First-principles data

* HfMgB4 [#47]: r2SCAN meta-GGA lattice constant a 3.119 Å, b 3.475 Å, lattice parameter c 5.367 Å
* Co9MoTa2 [#166], (0001) surface, 12.3 Å thick layer: SevenNet-l3i5 (machine-learned potential) surface formation energy 2.16 J m⁻²
* ZrHfN2 [#2], P-on-N substitution (next to 4 Hf and 2 Zr), 1 of 16 replaced: r2SCAN meta-GGA density of states N(E) averaged over approximately EF ± 0.4 eV 0.316 states/eV per atom
* VAsO5 [#31], P-on-As substitution, 1 of 4 replaced: DFT-LDA substitution energy E_sub -3.32 eV